Task: estimate the rSCAN result for TiRuNiZn [Pmmm, No. 47].
Answer: near-Fermi-level density of states (DOS, window half-width ≈ 0.2 eV) 0.235 states/eV per atom and average electron speed at the Fermi level 3.749 10⁵ m/s

Task: estimate the r²SCAN result for Au2ZnSnS4 [I-42m] (on the lattice of Ag2ZnSnS4) (remark: without LO-TO splitting).
Answer: highest optical phonon frequency at Γ 321 1/cm

Q: What does HISS+SOC give for HfIrGe [P-6m2, No. 187]?
A: The mean atomic volume is 16 Å^3/atom.

Task: estimate the PET-OMAD-S (machine-learned potential) result for AlGeS2 [R-3m].
Answer: minimum optical phonon frequency ω_min at the Γ point (imaginary modes negative) 98.56 1/cm